DFT results

Within LDA, cubic ScN (+2.4% strain along the [110] axis, no transverse cell relaxation) is found to have a DOS within ~0.2 eV of E$_{F}$ of 0.035 states/eV per atom, a ΔE vs. the undeformed cell of 8.287 meV per atom and a longitudinal stress in uniaxial tension (+) or compression (−) of 10.31 GPa. Within LDA, TiSnS3Te (P3m1) (+0.5% biaxial strain in the (0001) plane) is found to have a volume of 22.0 Å³/atom. Ag3 Au7 Bi3 Sn2 (#156) (at p = 1.5 GPa) was studied in PET-OMat-S (machine-learned potential), where its volume equals 23.2 Å³/atom. Cr3 O8 Sn1 (#47) was studied in GGA-PBE, where its DOS within ~0.4 eV of E$_{F}$ equals 0.333 states/eV per atom, its spin polarization near E$_{F}$ equals 99.93 % and its maximum site-projected spin moment equals 1.798 μB. Within GGA-PBEsol, Al1 In3 N4 (#12) (ε_[001] = +1%, uniaxial) is found to have a maximum first-shell bond length around aluminum of 2.269 Å and a strain averaged over the two transverse directions of -0.306 %. Within GGA-PBEsol, NiAs-type NiBi is found to have a DOS within ~0.2 eV of E$_{F}$ of 0.637 states/eV per atom and a mean magnitude of the group velocity on the Fermi surface of 6.285 10⁵ m/s. WMoO6 (Cmcm) (Cmcm order with 100% unlike pairs) was studied in PET-OMAD-S (machine-learned potential), where its maximum phonon frequency at Γ (simulation cell) equals 1026 cm^-1 and its total energy with respect to the Pmm2-ordered phase equals 2.062 meV per atom. Within GGA-PBE, Hg1 S1 Te1 Zn1 (#25) ((001)-plane biaxial strain: +1.6%) is found to have a ΔE vs. the undeformed cell of 2.174 meV per atom and a mean in-plane stress σ$_{∥}$ (positive = tensile) of 0.809 GPa. Within r²SCAN, B1 Cr1 (#63) (ε_[010] = -1%, uniaxial) is found to have a maximum first-shell bond length around boron of 1.768 Å and a strain averaged over the two transverse directions of 0.226 %. GdYGe2 (Amm2) (-0.5% biaxial strain in the (100) plane) was studied in GGA-PBEsol, where its DOS within ~0.2 eV of E$_{F}$ equals 0.576 states/eV per atom, its mean magnitude of the group velocity on the Fermi surface equals 3.980 10⁵ m/s, its spin polarization near E$_{F}$ equals -12.71 %, its maximum site-projected spin moment equals 6.999 μB, its ΔE vs. the undeformed cell equals 0.655 meV per atom and its mean in-plane stress σ$_{∥}$ (positive = tensile) equals -0.908 GPa. Ge2 Ti1 Zr1 (#51) ((001)-plane biaxial strain: +1%) was studied in GGA-PBE, where its volume equals 17.9 Å³/atom. Within GGA-PBEsol, a sheet of GaTe (+1% biaxial strain in its plane) is found to have a reciprocal of the direction-averaged inverse hole effective mass of 1.774 mₑ, a ΔE vs. the undeformed cell of 1.388 meV per atom and a mean normal membrane stress (tension positive) of 0.728 N/m. Within PBE+U, O4 Ru1 Ta1 (#65) is found to have a DOS within ~0.2 eV of E$_{F}$ of 0.554 states/eV per atom, a spin polarization near E$_{F}$ of -49.11 % and a maximum site-projected spin moment of 0.732 μB. Within r²SCAN, Heusler MnNi$_{2}$Al is found to have a theoretical bandgap energy of 0.00 eV. Cs2SnCl6 (I4/mmm) was studied in GGA-PBE, where its electron effective mass m* equals 0.68 mₑ. Al6 Ti1 W1 (#12) was studied in PET-OMat-S (machine-learned potential), where its bulk modulus B$_{0}$ equals 123 GPa.